Within OFR2, tetragonal LaPdSi (I4_1md) (+0.75% [110] uniaxial strain) is found to have a calculated electronic band gap of 0.0 eV.